Co3Mn2S2 in R-3m (-4.5% biaxial strain in the (0001) plane, other dimensions held) was studied in DFT (PBEsol), where its mean distance to the nearest neighbour equals 2.196 Å, its shortest distance from Mn to its first shell of neighbours equals 2.383 Å and its longest distance from Mn to its first shell of neighbours equals 2.424 Å.
Within DFT (PBE), In$_{2}$GaAlO$_{6}$ in R3 (+1.6% biaxial strain in the (0001) plane, other dimensions held) is found to have a mean distance to the nearest neighbour of 2.019 Å, a shortest distance from Al to its first shell of neighbours of 1.976 Å and a longest distance from Al to its first shell of neighbours of 2.001 Å.
Within DFT (PBEsol), a 2D sheet of CdPbO$_{2}$ (-1% biaxial strain in its plane) is found to have a mean distance to the nearest neighbour of 2.210 Å, a height between the outermost atoms of 1.746 Å, a shortest distance from Pb to its first shell of neighbours of 2.344 Å and a longest distance from Pb to its first shell of neighbours of 2.344 Å.
TiMoSe$_{3}$Te in P3m1 (on the lattice of WMoSe3Te) was studied in PBE+D3(BJ), where its mean distance to the nearest neighbour equals 2.557 Å and its mean distance from the Ti site to its 6 nearest neighbours equals 2.533 Å.
Within DFT (PBEsol), LaBiAl2O6 in I-42m (on the lattice of LaYAl2O6) is found to have a mean distance to the nearest neighbour of 1.997 Å and a mean distance from the Bi site to its 8 nearest neighbours of 2.533 Å.
LiNbO3-type nickel titanate (+2% biaxial strain in the (0001) plane, other dimensions held) was studied in DFT (r2SCAN), where its mean distance to the nearest neighbour equals 1.913 Å, its shortest distance from O to its first shell of neighbours equals 1.873 Å and its longest distance from O to its first shell of neighbours equals 2.164 Å.
A sheet of In3Al2GaO6 was studied in DFT (PBEsol), where its mean distance to the nearest neighbour equals 1.957 Å, its height between the outermost atoms equals 4.380 Å, its lattice constant a equals 5.503 Å and its mean distance from the O site to its 3 nearest neighbours equals 2.022 Å.
In$_{5}$GaAs$_{6}$ in Cm (+4.5% shear strain between [001] and [010]) was studied in DFT (PBE), where its mean distance to the nearest neighbour equals 2.595 Å, its shortest distance from In to its first shell of neighbours equals 2.638 Å and its longest distance from In to its first shell of neighbours equals 2.709 Å.
marcasite-type FeP2 in Pnnm (+4.5% biaxial strain in the (001) plane, other dimensions held) was studied in DFT (PBEsol), where its mean distance to the nearest neighbour equals 2.289 Å, its shortest distance from Fe to its first shell of neighbours equals 2.289 Å and its longest distance from Fe to its first shell of neighbours equals 2.323 Å.
Within DFT (PBE), LiInO2 in P3m1 (on the lattice of LiGaO2) is found to have a mean distance to the nearest neighbour of 1.879 Å and a mean distance from the In site to its 4 nearest neighbours of 2.029 Å.
Within PBE+D3(BJ), W4S3Se5 in Pm (+2.4% shear strain between [010] and [001]) is found to have a mean distance to the nearest neighbour of 2.459 Å, a shortest distance from S to its first shell of neighbours of 2.404 Å and a longest distance from S to its first shell of neighbours of 2.418 Å.
A 2D sheet of Al$_{2}$SeS was studied in DFT (PBE), where its mean distance to the nearest neighbour equals 2.402 Å, its height between the outermost atoms equals 4.827 Å, its lattice constant a equals 3.680 Å and its mean distance from the Al site to its 4 nearest neighbours equals 2.450 Å.
A sheet of Bi3GaTe6 was studied in DFT (PBEsol), where its mean distance to the nearest neighbour equals 2.931 Å, its height between the outermost atoms equals 7.566 Å, its lattice constant a equals 4.224 Å, its lattice constant b equals 7.422 Å and its mean distance from the Ga site to its 6 nearest neighbours equals 2.956 Å.
Within DFT (r2SCAN), TaWN2 in Cm (on the lattice of TaNbN2) is found to have a mean distance to the nearest neighbour of 1.979 Å and a mean distance from the W site to its 4 nearest neighbours of 2.039 Å.
Within DFT (PBEsol), zinc telluride (ZnTe) in F$\bar{4}$3m (+2.4% biaxial strain in the (001) plane, other dimensions held) is found to have a mean distance to the nearest neighbour of 2.670 Å, a shortest distance from Te to its first shell of neighbours of 2.670 Å and a longest distance from Te to its first shell of neighbours of 2.670 Å.
Within DFT (PBEsol), scandium oxide (Sc$_{2}$O$_{3}$) in Ia$\bar{3}$ (on the lattice of Y2O3) is found to have a mean distance to the nearest neighbour of 2.126 Å and a mean distance from the Sc site to its 6 nearest neighbours of 2.251 Å.
ZrMoGeSi$_{3}$ in Amm2 (on the lattice of WMoGeSi3) was studied in DFT (PBEsol), where its mean distance to the nearest neighbour equals 2.608 Å and its mean distance from the Zr site to its 10 nearest neighbours equals 2.641 Å.
Within DFT (PBEsol), cubic rubidium manganese fluoride (-4.5% biaxial strain in the (001) plane, other dimensions held) is found to have a mean distance to the nearest neighbour of 2.203 Å, a shortest distance from Mn to its first shell of neighbours of 2.017 Å and a longest distance from Mn to its first shell of neighbours of 2.112 Å.
MgSc2S4 in Fd-3m (+3% biaxial strain in the (001) plane, other dimensions held) was studied in DFT (PBEsol), where its mean distance to the nearest neighbour equals 2.530 Å, its shortest distance from Mg to its first shell of neighbours equals 2.505 Å and its longest distance from Mg to its first shell of neighbours equals 2.505 Å.
RbCuMnS2 in I-4m2 (-4.5% biaxial strain in the (001) plane, other dimensions held) was studied in DFT (PBE), where its mean distance to the nearest neighbour equals 2.588 Å, its shortest distance from S to its first shell of neighbours equals 2.392 Å and its longest distance from S to its first shell of neighbours equals 2.392 Å.
Within PBE+D3(BJ), TiSn$_{3}$S$_{7}$Se in P3m1 (-2.4% uniaxial strain along [1-100], other dimensions held) is found to have a mean distance to the nearest neighbour of 2.523 Å, a shortest distance from S to its first shell of neighbours of 2.403 Å and a longest distance from S to its first shell of neighbours of 2.565 Å.
Within DFT (r2SCAN), In$_{2}$Ga$_{3}$As$_{5}$ in Imm2 (-2.4% biaxial strain in the (001) plane, other dimensions held) is found to have a mean distance to the nearest neighbour of 2.453 Å, a shortest distance from Ga to its first shell of neighbours of 2.417 Å and a longest distance from Ga to its first shell of neighbours of 2.443 Å.
Within DFT (PBEsol), a 2D sheet of Hf$_{4}$SeS$_{7}$ is found to have a mean distance to the nearest neighbour of 2.540 Å, a height between the outermost atoms of 3.079 Å, a lattice constant a of 7.227 Å and a mean distance from the Hf site to its 6 nearest neighbours of 2.549 Å.
Within DFT (PBEsol), RhPt in R-3m (+3.6% shear strain between [1-100] and [11-20]) is found to have a mean distance to the nearest neighbour of 2.683 Å, a shortest distance from Rh to its first shell of neighbours of 2.683 Å and a longest distance from Rh to its first shell of neighbours of 2.768 Å.
Within DFT (PBEsol), Sc$_{2}$GaAlO$_{6}$ in P$\bar{6}$m2 (+1.5% biaxial strain in the (10-10) plane, other dimensions held) is found to have a mean distance to the nearest neighbour of 1.958 Å, a shortest distance from Al to its first shell of neighbours of 1.880 Å and a longest distance from Al to its first shell of neighbours of 1.897 Å.
PtCu4 in R-3m (+1.5% biaxial strain in the (0001) plane, other dimensions held) was studied in DFT (r2SCAN), where its mean distance to the nearest neighbour equals 2.556 Å, its shortest distance from Cu to its first shell of neighbours equals 2.526 Å and its longest distance from Cu to its first shell of neighbours equals 2.687 Å.
Ga5SbAs6 in Pmm2 (on the lattice of Ga5AlAs6) was studied in DFT (PBEsol), where its mean distance to the nearest neighbour equals 2.425 Å and its mean distance from the Sb site to its 4 nearest neighbours equals 2.726 Å.
MgZnO$_{2}$ in C2/m (+2% uniaxial strain along [001], other dimensions held) was studied in DFT (PBEsol), where its mean distance to the nearest neighbour equals 2.123 Å, its shortest distance from Zn to its first shell of neighbours equals 2.140 Å and its longest distance from Zn to its first shell of neighbours equals 2.160 Å.
Pb$_{2}$GeSi in R3m (on the lattice of Sn2GeSi) was studied in DFT-LDA, where its mean distance to the nearest neighbour equals 2.871 Å and its mean distance from the Pb site to its 4 nearest neighbours equals 3.012 Å.
Within DFT (PBEsol), SnAs in Fm-3m (on the lattice of SnP) is found to have a mean distance to the nearest neighbour of 2.757 Å and a mean distance from the As site to its 6 nearest neighbours of 2.757 Å.
Within DFT (PBEsol), a 2D sheet of HfSn$_{3}$Se$_{8}$ (-1% biaxial strain in its plane) is found to have a mean distance to the nearest neighbour of 2.681 Å, a height between the outermost atoms of 3.253 Å, a shortest distance from Sn to its first shell of neighbours of 2.688 Å and a longest distance from Sn to its first shell of neighbours of 2.747 Å.
RbBi$_{2}$ in Fd$\bar{3}$m (on the lattice of CsBi2) was studied in DFT (PBEsol), where its mean distance to the nearest neighbour equals 3.603 Å and its mean distance from the Rb site to its 16 nearest neighbours equals 4.039 Å.